Calculated properties

RhLa<sub>6</sub>Cl<sub>11</sub> [C2/m] was studied in r2SCAN+rVV10 shifted to the HSE06 gap, where its refractive index at long wavelengths equals 2.47, its electronic permittivity equals 6.09, its refractive index at 589 nm equals 2.26, its birefringence at long wavelengths equals 0.270, its birefringence at 589 nm equals 0.738 and its onset of direct absorption at 1 per μm equals 1.48 eV.

Ga<sub>2</sub>CoSe<sub>4</sub> [I-4] was studied in r2SCAN shifted to the HSE06 gap, where its refractive index at long wavelengths equals 2.55, its electronic permittivity equals 6.50, its refractive index at 589 nm equals 2.75, its birefringence at long wavelengths equals 0.033, its birefringence at 589 nm equals 0.056 and its onset of direct absorption at 1 per μm equals 2.79 eV.

Within r2SCAN+rVV10 shifted to the HSE06 gap, CsLi2OsBr8 [P-1] is found to have a refractive index at long wavelengths of 2.40, an electronic permittivity of 5.75, a refractive index at 589 nm of 1.69, a birefringence at long wavelengths of 0.167, a birefringence at 589 nm of 0.666 and an onset of direct absorption at 1 per μm of 1.32 eV.

Within r2SCAN shifted to the HSE06 gap, CeSiO4 [I41/amd] is found to have a refractive index at long wavelengths of 2.09, an electronic permittivity of 4.36, a refractive index at 589 nm of 2.22, a birefringence at long wavelengths of 0.054, a birefringence at 589 nm of 0.049 and a Abbe number of 9.1.

Bi2MoO6 [P42/mnm] was studied in r2SCAN shifted to the HSE06 gap, where its refractive index at long wavelengths equals 2.92, its electronic permittivity equals 8.55, its refractive index at 589 nm equals 3.95, its birefringence at long wavelengths equals 0.541, its birefringence at 589 nm equals 1.166 and its onset of direct absorption at 1 per μm equals 1.81 eV.

HfAt<sub>2</sub>O<sub>7</sub> [Cmcm] was studied in r2SCAN shifted to the HSE06 gap, where its refractive index at long wavelengths equals 2.20, its electronic permittivity equals 4.83, its refractive index at 589 nm equals 2.28, its birefringence at long wavelengths equals 0.334, its birefringence at 589 nm equals 0.395 and its Abbe number equals 19.

Rb₃Tm(BO₃)₂ [P-3m1, No. 164] was studied in r2SCAN shifted to the HSE06 gap, where its refractive index at long wavelengths equals 1.65, its electronic permittivity equals 2.71, its refractive index at 589 nm equals 1.66, its birefringence at long wavelengths equals 0.041, its birefringence at 589 nm equals 0.043 and its Abbe number equals 60.

NiMgF<sub>6</sub> [R-3] was studied in r2SCAN+U shifted to the HSE06 gap, where its refractive index at long wavelengths equals 1.74, its electronic permittivity equals 3.03, its refractive index at 589 nm equals 1.80, its birefringence at long wavelengths equals 0.017, its birefringence at 589 nm equals 0.022 and its Abbe number equals 17.

Within r2SCAN shifted to the HSE06 gap, Eu<sub>2</sub>GeMoO<sub>8</sub> [I-4] is found to have a refractive index at long wavelengths of 2.09, an electronic permittivity of 4.38, a refractive index at 589 nm of 2.18, a birefringence at long wavelengths of 0.040, a birefringence at 589 nm of 0.036 and a Abbe number of 13.

TaCoSr<sub>3</sub>O<sub>7</sub> [Fmm2] was studied in r2SCAN+U shifted to the HSE06 gap, where its refractive index at long wavelengths equals 2.07, its electronic permittivity equals 4.28, its refractive index at 589 nm equals 2.16, its birefringence at long wavelengths equals 0.066, its birefringence at 589 nm equals 0.141 and its onset of direct absorption at 1 per μm equals 2.54 eV.

SrAtF [P4/nmm] was studied in r2SCAN+rVV10 shifted to the HSE06 gap, where its refractive index at long wavelengths equals 1.99, its electronic permittivity equals 3.94, its refractive index at 589 nm equals 2.05, its birefringence at long wavelengths equals 0.076, its birefringence at 589 nm equals 0.089 and its Abbe number equals 22.

Within r2SCAN shifted to the HSE06 gap, TcCdO<sub>4</sub>Br [C2/m] is found to have a refractive index at long wavelengths of 1.96, an electronic permittivity of 3.84, a refractive index at 589 nm of 2.04, a birefringence at long wavelengths of 0.058, a birefringence at 589 nm of 0.065 and a Abbe number of 14.

Within r2SCAN shifted to the HSE06 gap, AgSbTeO<sub>6</sub> [P-31c] is found to have a refractive index at long wavelengths of 1.95, an electronic permittivity of 3.81, a refractive index at 589 nm of 2.03, a birefringence at long wavelengths of 0.052, a birefringence at 589 nm of 0.059 and an onset of direct absorption at 1 per μm of 2.53 eV.

Within r2SCAN+U shifted to the HSE06 gap, VMnMg<sub>14</sub>O<sub>16</sub> [P4/mmm] is found to have a refractive index at long wavelengths of 1.76, an electronic permittivity of 3.08, a refractive index at 589 nm of 1.78, a birefringence at long wavelengths of 0.014, a birefringence at 589 nm of 0.017 and a Abbe number of 52.

Li<sub>2</sub>RbIBr<sub>2</sub> [P2<sub>1</sub>/m] was studied in r2SCAN+rVV10 shifted to the HSE06 gap, where its refractive index at long wavelengths equals 1.72, its electronic permittivity equals 2.95, its refractive index at 589 nm equals 1.75, its birefringence at long wavelengths equals 0.004, its birefringence at 589 nm equals 0.004 and its Abbe number equals 33.

Within r2SCAN shifted to the HSE06 gap, Zn<sub>2</sub>Rb<sub>2</sub>OS<sub>2</sub> [C2/m] is found to have a refractive index at long wavelengths of 2.00, an electronic permittivity of 3.99, a refractive index at 589 nm of 2.06, a birefringence at long wavelengths of 0.100, a birefringence at 589 nm of 0.122 and a Abbe number of 21.